Calculated properties

Task: estimate the DFT-PBEsol result for monoclinic TiSn3S6Se2 (Cm) (-2.4% biaxial strain in the (001) plane).
Answer: d_max from S to its first coordination shell 2.595 Å and out-of-plane strain normal to (001) 1.218 %

Task: estimate the DFT-PBEsol result for orthorhombic CdHg2ZnS4 (Amm2) (+3% biaxial strain in the (100) plane).
Answer: d_max from S to its first coordination shell 2.593 Å and out-of-plane strain normal to (100) -2.829 %

Task: estimate the rev-vdW-DF2 result for SnS (Imm2).
Answer: d_max from S to its first coordination shell 2.953 Å

Q: What does DFT-PBE give for monoclinic TiSnS2Se2 (Cm) (-1.2% uniaxial strain along [100])?
A: The d_max from S to its first coordination shell is 2.722 Å and the mean lateral strain ε_lat is 0.319 %.

Q: What does DFT-r2SCAN give for Mg2Cd6S3Se5 (Cm) (-1% biaxial strain in the (001) plane)?
A: The d_max from S to its first coordination shell is 2.571 Å and the out-of-plane strain normal to (001) is 1.149 %.

Q: What does DFT-PBE give for orthorhombic Ag2Cu2OS (Cmm2) (-1% uniaxial strain along [100])?
A: The d_max from S to its first coordination shell is 2.359 Å and the mean lateral strain ε_lat is 0.414 %.

Task: estimate the PBE+D3(BJ) result for monoclinic SnSSe (P2/m) (+2% uniaxial strain along [001]).
Answer: d_max from S to its first coordination shell 2.631 Å and mean lateral strain ε_lat -0.665 %

Q: What does DFT-PBEsol give for monoclinic CdZnNb2S7 (C2) (+0.75% biaxial strain in the (001) plane)?
A: The d_max from S to its first coordination shell is 2.600 Å and the out-of-plane strain normal to (001) is -0.770 %.

Task: estimate the PBE+D3(BJ) result for Sb4S4BrI3 (Pm) (+1% uniaxial strain along [001]).
Answer: d_max from S to its first coordination shell 2.686 Å and mean lateral strain ε_lat -0.228 %

Q: What does DFT-PBE give for monoclinic Cd6SSe2Te3 (Cm) (-2.25% biaxial strain in the (001) plane)?
A: The d_max from S to its first coordination shell is 2.628 Å and the out-of-plane strain normal to (001) is 2.557 %.

Task: estimate the rev-vdW-DF2 result for monoclinic Ge2SSe (P21/m) (-0.8% uniaxial strain along [100]).
Answer: d_max from S to its first coordination shell 2.495 Å and mean lateral strain ε_lat 0.210 %

Task: estimate the PBE+D3(BJ) result for WMo3S8 (Cm) (+1.5% uniaxial strain along [001]).
Answer: d_max from S to its first coordination shell 2.420 Å and mean lateral strain ε_lat -0.321 %

Q: What does PBE+D3(BJ) give for monoclinic MoReS4 (Cm) (+1.2% uniaxial strain along [010])?
A: The d_max from S to its first coordination shell is 2.438 Å and the mean lateral strain ε_lat is -0.356 %.

Task: estimate the PBE+D3(BJ) result for monoclinic In4S3Te3 (Cm) (-1% biaxial strain in the (100) plane).
Answer: d_max from S to its first coordination shell 2.702 Å and out-of-plane strain normal to (100) 0.771 %

Task: estimate the r2SCAN+D3(BJ) result for monoclinic TiSnS4 (Cm) (-3% biaxial strain in the (100) plane).
Answer: d_max from S to its first coordination shell 2.574 Å and out-of-plane strain normal to (100) 1.847 %

Q: What does DFT-PBE give for Mg2Zn2S3Se (Amm2) (-2% biaxial strain in the (100) plane)?
A: The d_max from S to its first coordination shell is 2.462 Å and the out-of-plane strain normal to (100) is 1.656 %.

Task: estimate the PBE+D3(BJ) result for ZrWMo2S8 (Pmm2) (-2% uniaxial strain along [100]).
Answer: d_max from S to its first coordination shell 2.557 Å and mean lateral strain ε_lat 0.361 %

Task: estimate the rev-vdW-DF2 result for orthorhombic Sn2SbS2I3 (Cmcm) (+2% biaxial strain in the (010) plane).
Answer: d_max from S to its first coordination shell 2.871 Å and out-of-plane strain normal to (010) -1.597 %

Q: What does DFT-r2SCAN give for monoclinic Cd3STe2 (Cm) (+1.2% biaxial strain in the (001) plane)?
A: The d_max from S to its first coordination shell is 2.655 Å and the out-of-plane strain normal to (001) is -1.070 %.

Task: estimate the DFT-r2SCAN result for orthorhombic Cu3AsS4 (Pmn21) (+1.6% biaxial strain in the (001) plane).
Answer: d_max from S to its first coordination shell 2.332 Å and out-of-plane strain normal to (001) -0.817 %

Task: estimate the DFT (LDA) result for orthorhombic CdHgZnS3 (Imm2).
Answer: d_max from S to its first coordination shell 2.514 Å

Task: estimate the DFT-PBEsol result for orthorhombic VSnS4 (Cmmm) (at 1.5 GPa).
Answer: d_max from S to its first coordination shell 2.868 Å and volume change -1.641 %

Q: What does DFT-PBEsol give for orthorhombic AgGaOS (Pmm2) (-2.4% biaxial strain in the (010) plane)?
A: The d_max from S to its first coordination shell is 2.483 Å and the out-of-plane strain normal to (010) is 2.402 %.

Task: estimate the DFT-PBEsol result for monoclinic Li3V3S5Se (Cm) (-1.5% biaxial strain in the (001) plane).
Answer: d_max from S to its first coordination shell 2.660 Å and out-of-plane strain normal to (001) 1.258 %

Q: What does DFT-r2SCAN give for monoclinic TlTi5S8 (C2/m) (+1.2% biaxial strain in the (001) plane)?
A: The d_max from S to its first coordination shell is 2.536 Å and the out-of-plane strain normal to (001) is -1.159 %.

Q: What does PBE+D3(BJ) give for ZrPtS4 (C2/m) (-1.5% biaxial strain in the (100) plane)?
A: The d_max from S to its first coordination shell is 2.555 Å and the out-of-plane strain normal to (100) is 1.131 %.

Task: estimate the PBE+D3(BJ) result for orthorhombic W2S3Te (Pmc21) (-3.6% uniaxial strain along [100]).
Answer: d_max from S to its first coordination shell 2.426 Å and mean lateral strain ε_lat 0.562 %

Task: estimate the DFT-r2SCAN result for CoSO4 (Cmcm) (+1.2% biaxial strain in the (100) plane).
Answer: d_max from S to its first coordination shell 1.497 Å and out-of-plane strain normal to (100) -0.708 %

Task: estimate the r2SCAN+D3(BJ) result for monoclinic P4S5 (P21/m) (+0.75% uniaxial strain along [001]).
Answer: d_max from S to its first coordination shell 2.129 Å and mean lateral strain ε_lat -0.226 %

Q: What does DFT-r2SCAN give for orthorhombic MoSnS4 (Cmmm) (at 2 GPa)?
A: The d_max from S to its first coordination shell is 2.884 Å and the volume change is -2.066 %.

Task: estimate the DFT-PBEsol result for orthorhombic AgCd2AlS4 (Pmn21) (+2% biaxial strain in the (001) plane).
Answer: d_max from S to its first coordination shell 2.565 Å and out-of-plane strain normal to (001) -1.764 %

Q: What does DFT-PBEsol give for monoclinic WS2 (P21/c) (-2% uniaxial strain along [001]) (remark: doubtful)?
A: The d_max from S to its first coordination shell is 2.697 Å.